DFT results

tetragonal Ca$_{4}$ZnO$_{5}$ in I4 by DFT (r2SCAN) → n(Zn 3d) per atom summed over filled states 10, occupied Zn 3d band center relative to the valence band maximum -4.52 eV, n(O 2p) per atom summed over filled states 5.4, occupied O 2p band center relative to the valence band maximum -1.19 eV